Calculated properties

reduced-density amorphous InGaZnO4 (ρ = 5.53 g cm⁻³), O atom (bonded to 2 In and 1 Zn at 1.96 to 2.07 Å), pristine structure from quench run 7 by LAK on r2SCAN geometries (remark: such values missed their lab check; a learned potential made the glass) -> C_Q(¹⁷O) -3.09 MHz
amorphous oxide with a metal composition of In:Ga:Zn = 4:1:1, O atom (bonded to 1 Ga and 3 Zn at 1.83 to 2.19 Å), pristine structure from quench run 1 by LAK on r2SCAN geometries (remark: such values missed their lab check; a learned potential made the glass) -> C_Q(¹⁷O) -1.28 MHz
amorphous oxide with a metal composition of In:Ga:Zn = 2:1:2, O atom (bonded to 2 Ga and 1 Zn; 2.41 Å from the defect) at interstitial H (charge -1; as H on metal; nearest metals Zn at 1.6 Å, Zn at 1.7 Å, Ga at 2.8 Å, Zn at 3.3 Å and Ga at 3.3 Å) by HSE06 on r2SCAN geometries (remark: such values missed their lab check; a learned potential made the glass; usually not the lowest form at this charge; the sign means little, as η is near 1) -> C_Q(¹⁷O) -4.79 MHz
amorphous oxide with a metal composition of In:Ga:Zn = 4:2:3, O atom (bonded to 2 In, 1 Ga and 1 Zn; to 2 In, 2 Ga and 1 Zn without the defect; 2.37 Å from the defect) at an O vacancy (charge +2; the missing O was bonded to 2 In and 1 Ga; nearest metals In at 2.3 Å, In at 2.3 Å, Ga at 2.4 Å, Zn at 2.6 Å and Zn at 3.4 Å) by LAK on r2SCAN geometries (remark: such values missed their lab check; a learned potential made the glass) -> C_Q(¹⁷O) -2.96 MHz
amorphous Ga-Zn mixed oxide with a molar Ga-to-Zn ratio of 1:2, O atom (bonded to 3 Ga at 1.83 to 2.08 Å), pristine structure from quench run 1 by r2SCAN with semicore states (remark: such values missed their lab check; a learned potential made the glass) -> C_Q(¹⁷O) 5.35 MHz
amorphous In-Ga-Zn oxide (In:Ga:Zn = 2:1:1), O atom (bonded to 3 In; 2.65 Å from the defect) at interstitial H (charge -1; as a hydroxyl; nearest metals Ga at 2.3 Å, Zn at 2.5 Å, In at 2.7 Å, In at 2.8 Å and Zn at 2.8 Å) by DFT (r2SCAN) (remark: such values missed their lab check; a learned potential made the glass; it may ionize in a larger cell; metals trap two of the electrons, and in HSE06 such forms are almost never as stable as charge +1; includes a lasting rearrangement of the glass) -> C_Q(¹⁷O) 4.57 MHz, quadrupolar asymmetry parameter η_Q 0.20
amorphous In-Ga-Zn oxide (In:Ga:Zn = 1:3:2), O atom (bonded to 1 In, 1 Ga and 1 Zn; 3.75 Å from the defect) at an O vacancy (charge +2; the missing O was bonded to 3 Ga; nearest metals Ga at 2.3 Å, Ga at 2.6 Å, Ga at 2.8 Å, Ga at 2.8 Å and Zn at 2.9 Å) by LAK on r2SCAN geometries (remark: such values missed their lab check; a learned potential made the glass) -> C_Q(¹⁷O) 4.67 MHz
amorphous Ga2O3, O atom (bonded to 3 Ga; 3.61 Å from the defect) at an O vacancy holding one H (charge -1; as H on metal; the missing O was bonded to 3 Ga; nearest metals Ga at 1.1 Å, Ga at 1.6 Å, Ga at 2.5 Å, Ga at 3.1 Å and Ga at 3.4 Å) by HSE06 on r2SCAN geometries (remark: such values missed their lab check; a learned potential made the glass; metals trap two of the electrons, and in HSE06 such forms are almost never as stable as charge +1) -> C_Q(¹⁷O) 5.22 MHz
amorphous In-Ga mixed oxide with a molar In-to-Ga ratio of 3:1, O atom (bonded to 3 In and 1 Ga; 3.80 Å from the defect) at an O vacancy (charge 0; the missing O was bonded to 3 In; nearest metals In at 1.7 Å, In at 2.0 Å, In at 2.1 Å, In at 3.7 Å and In at 3.7 Å) by DFT (r2SCAN) (remark: such values missed their lab check; a learned potential made the glass; the structure isn't a minimum in HSE06; it may ionize in a larger cell) -> C_Q(¹⁷O) 2.58 MHz, quadrupolar asymmetry parameter η_Q 0.24
amorphous oxide with a metal composition of In:Ga:Zn = 1:1:2, O atom (bonded to 1 Ga and 2 Zn at 1.85 to 2.03 Å), pristine structure from quench run 2 by LAK on r2SCAN geometries (remark: such values missed their lab check; a learned potential made the glass) -> C_Q(¹⁷O) -3.13 MHz
amorphous oxide with a metal composition of In:Ga:Zn = 1:4:1, O atom (bonded to 2 In, 1 Ga and 1 Zn; 3.58 Å from the defect) at an O vacancy holding one H (charge +1; as H on metal; the missing O was bonded to 1 In and 2 Ga; nearest metals Ga at 1.7 Å, Ga at 1.9 Å, In at 2.2 Å, Ga at 3.4 Å and In at 3.4 Å) by LAK on r2SCAN geometries (remark: such values missed their lab check; a learned potential made the glass) -> C_Q(¹⁷O) -3.46 MHz
amorphous oxide with a metal composition of In:Ga:Zn = 2:2:1, O atom (bonded to 2 In and 1 Ga; 1.67 Å from the defect) at interstitial H (charge -1; as a hydroxyl; nearest metals Ga at 2.3 Å, In at 2.6 Å, In at 2.7 Å, Ga at 2.7 Å and In at 2.9 Å) by HSE06 on r2SCAN geometries (remark: such values missed their lab check; a learned potential made the glass; the structure isn't a minimum in HSE06; metals trap two of the electrons, and in HSE06 such forms are almost never as stable as charge +1) -> C_Q(¹⁷O) 5.26 MHz